Computed values

Within AM05, indium at the zinc position in a sheet of SnZnSSe (1 out of 9) (remark: doubtful) is found to have a total magnetic moment per cell of 0.500 μ_B and a max. atomic spin moment ms of 0.075 μ_B.
Within DFT (LDA), tin at the magnesium position in antifluorite Mg2C (1 out of 32) (remark: doubtful) is found to have a total magnetic moment per cell of 0.458 μ_B and a max. atomic spin moment ms of 0.009 μ_B.
Arsenic at the selenium position (next to 1 Ga and 3 V) in V3CoGaSe8 (space group R3m, #160) (1 out of 16) was studied in DFT-HSE06, where its total magnetic moment per cell equals 7.049 μ_B and its max. atomic spin moment ms equals 1.520 μ_B.
Within rVV10, Pt substituting for Ga in β-GaSe (space group P63/mmc) (1 in 16) (remark: doubtful: the moment doesn't fit the electron count, so bands are partly filled on this k-mesh) is found to have a total magnetic moment per cell of 0.778 μ_B and a max. atomic spin moment ms of 0.262 μ_B.
A neutral native lithium interstitial in Na2Li2ZrO4 (space group C2/m, #12) (27 atoms per supercell) was studied in mBJ, where its total magnetic moment per cell equals 1 μ_B and its max. atomic spin moment ms equals 0.057 μ_B.
A neutral sulfur vacancy (site 3 of 3) in BeLa3CrS7 (space group P63, #173) (24 atoms per supercell) was studied in DFT-r2SCAN (remark: not the ground state), where its total magnetic moment per cell equals 8 μ_B and its max. atomic spin moment ms equals 3.521 μ_B.
Chlorine at the nitrogen position in Mn7PdN2 (space group P4/mmm, #123) (1 out of 8) was studied in HSE03 (remark: doubtful), where its total magnetic moment per cell equals 106.8 μ_B.
Within HISS, sulfur at the oxygen position in tetragonal spinel CuRh2O4 (1 out of 16) is found to have a total magnetic moment per cell of 4 μ_B and a max. atomic spin moment ms of 0.812 μ_B.